First-principles data

[r2SCAN+rVV10] Ba8P5H (space group I-4): shortest Ba–P distance = 3.13 angstrom, shortest Ba–H distance = 3.24 angstrom
[r2SCAN+rVV10] Cs3TbTm2Se6 (space group C2/m): average electron effective mass = 0.45 m0
[r2SCAN] ThRhGa (space group P-62m): Th 6d orbital occupancy per atom = 2.7, Th 6d-band center vs. E_F (occupied states) = -2.64 eV, Th 5f orbital occupancy per atom = 0.6, Th 5f-band center vs. E_F (occupied states) = -1.87 eV, Rh 4d orbital occupancy per atom = 8.2, Rh 4d-band center vs. E_F (occupied states) = -2.80 eV
[r2SCAN+U+rVV10] C10H20MnO12 (space group P-1): average Bader volume of Mn = 10.3 Å3, average Bader volume of H = 3.4 Å3, average Bader volume of C = 8.4 Å3, average Bader volume of O = 16.6 Å3
[r2SCAN] Au5ScY4 (space group P4/mmm): formation energy from the elements = -0.9 eV per atom
[r2SCAN] IrRhCo2Ti2Si2 (space group P-4m2): volume magnetization μ_0M = 0.45 T, spin polarization ratio at the Fermi level = 100 %
[r2SCAN+rVV10] SbN2Se2 (space group C2/m): unscreened Drude plasma energy = 2.58 eV, minimum principal-axis bare plasma energy ħω_p,min = 0.17 eV, energy of the lowest plasmon mode = 1.02 eV, onset of interband transitions = 1.25 eV, width of the transparent window on the high-energy side of the plasmon = 0.23 eV, solar-weighted absorptance of an optically thick sample = 71 %
[r2SCAN] PdTi3Te6 (space group R-3): Te 5p orbital occupancy per atom = 4.4, Te 5p-band center vs. E_F (occupied states) = -3.30 eV